DFT results

near-interfacial V_O in a stack of nitrided SiO2 on the polar basal planes of 4H-SiC, Si-face 4H-SiC(0001) with nitrided SiO2, site bonded to 2 Si in the amorphous SiO2, 2.0 Å from interface 1
functional: HISS
remark: one site in one model; shallow levels aren't counted; the carrier is trapped on other atoms nearby; its rebonding leaves an atom further out short of a bond
equilibrium charge state at E_F = E_C in 4H-SiC: 0.00 e

ZB InP, P-site N neighboring P-site O, q = +1
functional: r²SCAN
remark: such values missed their lab check, which had only other elements; one k-point can split like atoms by about 0.3 eV
In 3d initial-state CLS (binding-energy scale, perfect-crystal reference) of one atom at a distance of 1.6 Å from the defect centre: 1.15 eV
average initial-state In 3d core-level shift (CLS, binding-energy scale) from pristine bulk for 2 atoms in the shell 3.1 Å from the defect center, lower in value of the shell's 2 environments: 0.47 eV
mean In 3d BE shift vs. defect-free bulk in the initial-state approximation (2 atoms 3.1 Å from the defect centre, higher-valued of 2 groups at this distance): 0.65 eV
average change in phosphorus 2p binding energy from its perfect-crystal value for 2 atoms 3.3 Å from the defect center (initial-state approximation): 0.30 eV
P 2p initial-state CLS (binding-energy scale, perfect-crystal reference) of one atom at a distance of 3.6 Å from the defect centre: 0.42 eV
In 3d initial-state CLS (binding-energy scale, perfect-crystal reference) of one atom at a distance of 4.2 Å from the defect centre: 0.68 eV

amorphous 2:3:1 indium-gallium-zinc oxide, In atom (bonded to 5 O and 1 H; to 6 O without the defect; 2.14 Å from the defect) at an O vacancy holding two H (charge 0; as two H on metals; the missing O was bonded to 2 In and 2 Ga; nearest metals Ga at 2.2 Å, In at 2.3 Å, In at 2.4 Å, Ga at 2.5 Å and In at 3.4 Å)
functional: r²SCAN
remark: not checked against measurements; a learned potential made the glass; with the core hole its sign may differ
initial-state In 1s core-level binding energy shift relative to the In average in the defect-free film: -0.17 eV
initial-state In 1s core-level binding energy shift relative to the same atom in the defect-free structure: 0.07 eV

cubic ZnSe, Zn-site In neighboring a Se vacancy, ground-state configuration in each charge state
functional: HSE06
remark: the pair may not be bound; it may have changed its form; not checked against measurements
E_v-referenced +3/+1 charge-state transition energy at -2% biaxial strain in the (001) plane, most favourable orientation: 0.232 eV
ε(+3/+1) − E_VBM for the lowest-energy orientation under [110] uniaxial stress at -1% strain: 0.345 eV

reaction Al(MeCp)(CH3)* → Al(MeCp)* + CH3* on Al-terminated D023-ZrAl3(110)
functional: RPBE//rev-vdW-DF2
remark: this method puts whole depositions too far uphill
reaction energy for separately adsorbed reactants and products: -0.31 eV

ferromagnetic Ni(111) with one Ni atom at a depth of 4.0 Å replaced by Pt
functional: rev-vdW-DF2
Δz of Pt from the topmost clean-surface atoms (positive outward): -3.97 Å
Pt displacement from the ideal lattice site: 0.04 Å
Pt–Ni nearest-neighbour distance: 2.51 Å
Bader net atomic charge Q(Pt): -0.53 e
Δm_tot of the slab: -0.2 μ_B
maximum host-atom displacement: 0.10 Å

amorphous 2:1:3 indium-gallium-zinc oxide, O atom (bonded to 4 Zn; 3.03 Å from the defect) at interstitial H (charge -1; as a hydroxyl; nearest metals Zn at 2.4 Å, Zn at 2.5 Å, Ga at 2.5 Å, In at 2.8 Å and Ga at 3.0 Å)
functional: LAK on r2SCAN geometries
remark: such values missed their lab check; a learned potential made the glass; metals trap two of the electrons, and in HSE06 such forms are almost never as stable as charge +1; includes a lasting rearrangement of the glass
¹⁷O QCC (C_Q): 1.71 MHz

perovskite SrZrO3 with 1 W for Zr and 1 Sr vacancy in 8 formula units, lowest arrangement found, stress-free, space group P1, pseudocubic axes a ≤ b ≤ c, single domain at 0 K and fixed strain
functional: PBEsol
remark: the same calculation in r2SCAN+rVV10 missed its lab check; the cell is polar, so this may be a frozen ferroelectric's response
smallest principal value of the zero-frequency dielectric tensor: 35.3
middle eigenvalue of ε_static: 48.8
largest principal zero-frequency dielectric constant: 58.7